First-principles data

Calculations on tetragonal ZnSnO2 (#99) (external pressure of 2 GPa) with PBE+D3(BJ) yield a calculated smallest direct gap of 1.574 eV. Calculations on tetragonal Sr2TiNbO6 (#123) with MACE-MPA-0 (machine-learned potential) yield an elastic constant C44 of 76.35 GPa, a Poisson's ratio (Hill average) of 0.278, a longitudinal speed of sound in a polycrystal of 7.461 km/s, a transverse speed of sound in a polycrystal of 4.138 km/s and an elastic Debye temperature of 583.8 K. Calculations on orthorhombic ScPb2TaO6 (#38) (-0.5% [001] uniaxial strain) with MACE-MPA-0 (machine-learned potential) yield a volume of 14.2 Å³ per atom. Calculations on CoNiSi4 (P4/mmm) (+0.75% uniaxial strain along [001]) with AM05 yield a density of states within about 0.2 eV of the Fermi level of 0.185 states/eV per atom, an energy relative to the unstrained cell of 0.296 meV/atom and a uniaxial stress, positive in tension of 1.113 GPa. Calculations on rhombohedral GeScSbSe4 (#160) with vdW-DF-C09 yield a density of states within about 0.2 eV of the Fermi level of 0.303 states/eV per atom. With PBE, we obtain for orthorhombic magnesium silicon nitride (#33) (+1% [100] uniaxial strain) a longest distance from N to its first shell of neighbours of 1.777 Å and a mean transverse strain of -0.252 %. Calculations on rhombohedral ScAl3O6 (#146) with PBEsol (remark: without LO-TO splitting) yield a top optical phonon of 710 cm⁻¹. Calculations on hexagonal ordered W0.5Mo0.5NBr (#187) with LDA yield a density of states within about 0.2 eV of the Fermi level of 0.751 states/eV per atom. With GFN1-xTB (tight binding), we obtain for trigonal HfSi4C5 (#156) an elastic constant C33 of 343.4 GPa and an elastic constant C44 of 6.74 GPa. Calculations on monoclinic Ga2Al2GeO8 (#8) with PBE yield an energy of formation of -2.24 eV per atom. With r2SCAN, we obtain for LaCN (C2/m) an energy of formation of -0.66 eV per atom. Calculations on cubic lead titanate (#221) with PBEsol yield a density of 8.366 g/cm³, a mean distance to the nearest neighbour of 2.121 Å, a lattice constant a of 3.918 Å and a mean distance from the Ti site to its 6 nearest neighbours of 1.959 Å. Experiment gives it a = 3.96 Å (cubic perovskite). Experiment gives PbTiO3 (P4mm) a density of 7.72 g/cm³ (ceramic). With PET-OMat-S+D3(BJ) (machine-learned potential), we obtain for trigonal ordered CdS0.5Se0.5 (#156) (under biaxial strain of +1% in the (0001) plane) a volume of 27.2 Å³ per atom. Calculations on orthorhombic SrCuOTe (#63) with PBEsol yield a density of states within about 0.2 eV of the Fermi level of 0.520 states/eV per atom. Calculations on monoclinic CuAg2TeS3Br (#8) with PBE (remark: doubtful) yield a mean electronic relative permittivity of 8.586. With HSE06@PBE, we obtain for trigonal PbMgS2 (#156) a calculated band gap of 1.83 eV.